Simulation summary

crystal, symmetry, method, result
C8H2O4Br4, "C2/m, No. 12", r²SCAN+rVV10, Br quadrupolar coupling constant CQ (absolute value) 609 MHz; frequency of the uppermost Br NQR line 305 MHz
Cd2GeSe4, "I-4, No. 82", r²SCAN+rVV10 shifted to the HSE06 gap, long-wavelength index of refraction 2.65; high-frequency dielectric constant 7.00; n at 589 nm 3.00; birefringence Δn at long wavelengths 0.001; refractive-index anisotropy at 589 nm 0.055; direct absorption onset at α = 1 μm⁻¹ 1.97 eV
C3H13CaO11P, "P21, No. 4", r²SCAN+rVV10, average Bader charge of Ca 1.69 e; average Bader charge of H 0.50 e; average Bader charge of C 0.91 e; average Bader charge of P 3.86 e; average Bader charge of O -1.35 e
Tl3Pu3HfS8, R-3m, HSE06, theoretical band gap 2.05 eV
TiCoPtAl, "F-43m, No. 216", r²SCAN, ⟨V_Bader⟩(Ti) 9.2 Å^3; ⟨V_Bader⟩(Co) 14.6 Å^3; ⟨V_Bader⟩(Pt) 25.8 Å^3; ⟨V_Bader⟩(Al) 6.2 Å^3
Sc2Mg2Zr, I4/mmm, r²SCAN, elastic stiffness C11 112 GPa; elastic stiffness C12 12.2 GPa; elastic stiffness C13 44.2 GPa; elastic stiffness C33 75.8 GPa; elastic stiffness C44 62.7 GPa; elastic stiffness C66 18.6 GPa
Sr2GaTiO6, "Fm-3m, No. 225", r²SCAN, avg. spin mag. moment per O (own + induced) 0.16 μB
C9H8O4S, "P-1, No. 2", r²SCAN+rVV10, ⟨V_Bader⟩(C) 9.2 Å^3; ⟨V_Bader⟩(H) 5.0 Å^3; ⟨V_Bader⟩(O) 16.7 Å^3; ⟨V_Bader⟩(S) 23.0 Å^3
Pd2ZrGa, "P63/mmc, No. 194", r²SCAN, heat of formation -0.78 eV/atom
BiAl2BO6, "C2/c, No. 15", r²SCAN, energy spacing of the two uppermost valence bands 0.20 eV
Na2Cr3Te2Se4, "C2/m, No. 12", r²SCAN, average Bader charge of Na 0.85 e; average Bader charge of Cr 1.18 e; average Bader charge of Te -0.72 e; average Bader charge of Se -0.95 e
ordered SrCu2Sn1.5Ge0.5, "P-4m2, No. 115", r²SCAN, unscreened Drude ħω_p 5.44 eV; smallest eigenvalue of the unscreened plasma frequency tensor 4.25 eV; first (lowest) plasmon energy 12.61 eV; LSPR quality factor −ε′/ε″ (λ = 633 nm) 0.92; solar energy absorption of an opaque layer 35 %; visible transmittance T_vis at a film thickness of 10 nm 50 %